Computed values

Al2InScN4 [P3m1, No. 156], -1.5% equibiaxial strain in (11-20) by HSE06 => calculated band-gap energy 2.76 eV
lead indium niobate [Pmm2, No. 25] by PBE => calculated band-gap energy 2.34 eV
Hg3S2Se [P3m1, No. 156], in the Cd3S2Se lattice by B3LYP => calculated band-gap energy 0.00 eV
ordered Ga0.25Sc0.75N [Pmm2, No. 25], pressure: 8 GPa by GW (G0W0@PBE) => calculated band-gap energy 2.20 eV